Simulation summary

Q: What does rVV10 give for palladium diselenide (PdSe$_{2}$) (Pa$\bar{3}$, #205) (+1.6% (111) biaxial strain)?
A: The average DOS within approximately ±0.4 eV of the Fermi level is 0.590 states/eV per atom, the elastic strain energy is 3.225 meV atom⁻¹ and the average in-plane normal stress (+ tensile, − compressive) is 1.548 GPa.

Task: estimate the PBEsol result for pyrite-type nickel disulfide (Pa$\bar{3}$, #205).
Answer: average DOS within approximately ±0.4 eV of the Fermi level 0.729 states/eV per atom

Task: estimate the AM05 result for AuCu9Sn2 (P3m1) (remark: doubtful).
Answer: average DOS within approximately ±0.4 eV of the Fermi level 0.322 states/eV per atom

Q: What does PBE give for Mo2 Si3 Zr3 (P6$_{3}$/mcm, #193) (in the unit cell of Zr$_{3}$Ti$_{2}$Si$_{3}$)?
A: The average DOS within approximately ±0.4 eV of the Fermi level is 0.599 states/eV per atom.

Task: estimate the r2SCAN result for Li8WO6 (R-3) (+3% biaxial strain in the (0001) plane) (remark: doubtful).
Answer: average DOS within approximately ±0.4 eV of the Fermi level 0.449 states/eV per atom

Q: What does LDA give for TaW3Si8 (C2/m) (+3% uniaxial strain along [100], other dimensions held)?
A: The average DOS within approximately ±0.4 eV of the Fermi level is 0.230 states/eV per atom.

Q: What does r²SCAN+D3(BJ) give for TiPt3SSe7 (Pm) (+2.4% uniaxial strain along [010], other dimensions held)?
A: The average DOS within approximately ±0.4 eV of the Fermi level is 0.176 states/eV per atom, the elastic strain energy is 5.664 meV atom⁻¹ and the σ (uniaxial, tension positive) is 3.579 GPa.

Q: What does PBEsol give for LuBa2Cu3O6 (P4/mmm) (-1% biaxial strain in the (110) plane)?
A: The average DOS within approximately ±0.4 eV of the Fermi level is 0.360 states/eV per atom, the elastic strain energy is 1.616 meV atom⁻¹ and the average in-plane normal stress (+ tensile, − compressive) is -1.974 GPa.

Q: What does LDA give for CoNiO2 (P2/m) (+1.2% biaxial strain in the (001) plane) (remark: doubtful)?
A: The average DOS within approximately ±0.4 eV of the Fermi level is 0.999 states/eV per atom.

Q: What does PBEsol give for Mn1 Mo1 (P4/mmm, #123)?
A: The average DOS within approximately ±0.4 eV of the Fermi level is 1.308 states/eV per atom and the maximum spin magnetic moment on a single atom is 0.867 μ_B.

Task: estimate the PBE result for Nb2 O8 Ti1 W1 (Cm, #8) (ε_[001] = +0.75%, uniaxial).
Answer: average DOS within approximately ±0.4 eV of the Fermi level 0.361 states/eV per atom

Q: What does r2SCAN give for Al1 C1 W1 Zr1 (P$\bar{3}$m1, #164) (P3m1 ordered phase, 0% dissimilar pairs)?
A: The average DOS within approximately ±0.4 eV of the Fermi level is 0.347 states/eV per atom and the ΔE relative to the P$\bar{6}$m2 configuration is 34.04 meV atom⁻¹.

Task: estimate the PW91 result for ordered Hf$_{0.375}$Zr$_{0.625}$N (P$\bar{6}$m2, #187).
Answer: average DOS within approximately ±0.4 eV of the Fermi level 0.258 states/eV per atom

Task: estimate the r2SCAN result for Mo2 N3 W1 (P$\bar{6}$m2, #187).
Answer: average DOS within approximately ±0.4 eV of the Fermi level 0.434 states/eV per atom

Q: What does rev-vdW-DF2 give for Mo3 Nb1 Se8 (P$\bar{6}$m2, #187)?
A: The average DOS within approximately ±0.4 eV of the Fermi level is 0.217 states/eV per atom.

Task: estimate the LDA result for Mo3ReS8 (Imm2) (+2% biaxial strain in the (001) plane, other dimensions held).
Answer: average DOS within approximately ±0.4 eV of the Fermi level 0.248 states/eV per atom, elastic strain energy 6.133 meV atom⁻¹ and average in-plane normal stress (+ tensile, − compressive) 2.628 GPa